formula; space group; theory; remark; result
AlGa2InP4; P-42m; HSE06 hybrid DFT; doubtful: it includes the strain energy of another functional's geometry; formation energy -0.5 eV/atom
Rh6NdGe4; P-6m2; SevenNet-0 (machine-learned potential); -; volume 16 Å³/atom